Computed values

PbGd4Se3 (R-3m)
functional: r²SCAN+rVV10
magnetic moment: 0.00 Bohr magnetons per atom

LaCuOTe (lanthanum copper oxytelluride) (P21/m)
functional: DFT-r2SCAN
magnetic moment: 0.00 Bohr magnetons per atom